formula & case & functional & remark & result \\
\hline
the reaction CH3CH2OH* → CH3CH2O* + H* on Ir(111) precovered with 7.8 Cl per nm² & 1.03 nm² cell & r2SCAN+rVV10//rev-vdW-DF2 & the same calculation in rev-vdW-DF2 missed its lab check on clean surfaces' barriers; the layer rearranges into a higher form than its reference, and a lower one may exist; the search may have missed a lower arrangement of the layer & activation energy (E$_a$) relative to the adsorbed reactant state 1.52 eV; reverse activation barrier from the separately adsorbed products 0.41 eV; apparent activation barrier, referenced to the gas-phase reactant 0.60 eV; coverage-induced shift of the transition-state energy from its clean-surface value, both relative to the gas phase 0.83 eV \\
tetragonal P4mm BaTiO$_3$(001) ferroelectric capacitor with Cr(001) electrodes under short-circuit boundary conditions & 16 cation planes thick, ending in TiO2 below and BaO above, bcc Cr strained to fit the film, abrupt single-domain model, polarized away from the top interface & HSE06 band edges on the r2SCAN+rVV10 line-up & this method missed its lab check; carriers spilled into the film in r2SCAN+rVV10, so barriers and fields reflect a pinned band edge, not the interface; electrons in the film probably pin an interface's barrier & electron Schottky barrier height with polarization pointing away from the interface -0.05 eV; n-type Schottky barrier with polarisation pointing towards the interface 0.40 eV; p-type Schottky barrier with polarisation pointing away from the interface 3.39 eV; hole injection barrier at the electrode to which the polarization points 2.94 eV \\
RuCp2 adsorbed on bare 4H-SiC(11-20) & molecularly adsorbed at 0.93 per nm² & RPBE-D3//r2SCAN+rVV10 & the same calculation in r2SCAN+rVV10 missed its lab check; partly dissociated, with a bond stretched by over 18% & adsorption energy (negative if bound) -2.86 eV \\
bilayer of PtSSe (S-Pt-Se from the bottom) in AbC CbA stacking & stacking sequence read from the bottom up, capital letters denote anions & LDA & not checked against measurements & relative energy ΔE (reference: AbC AcB stacking) 120.43 meV per unit cell; d$_{int}$ (distance between the layers' facing atomic planes) 3.658 Å; out-of-plane potential difference (top minus bottom, in vacuum) 1241.4 mV \\